Simulation summary

ScB4Al3N8 in Pm | r²SCAN | density 3.343 g/cm³ | mean distance to the nearest neighbour 1.645 Å | lattice constant a 5.443 Å | lattice constant b 2.845 Å | lattice constant c 9.025 Å | β of the conventional cell 91.86 °
GeScInTe4 in Cccm | GGA-PBE | density 5.789 g/cm³ | mean distance to the nearest neighbour 2.951 Å | lattice constant a 8.331 Å | lattice constant b 12.08 Å | lattice constant c 8.466 Å